Calculated properties

Formula & Symmetry & Functional & Result \\
\hline
UMn2N & P4/nmm & r2SCAN+rVV10 & largest local moment 3.97 Bohr magnetons; saturation magnetic polarisation Js 0.55 T; unsigned degree of spin polarisation at EF 41 % \\
trigonal Hg3TaSe2F6 & P-3m1, No. 164 & r2SCAN+rVV10 & mass density 6.87 g/cm^3; decomposition energy ΔEd (compound minus competing phases) 51 meV atom⁻¹; crystal binding energy relative to isolated atoms 3.79 eV per atom; density of states at the Fermi energy 0.44 per eV per atom \\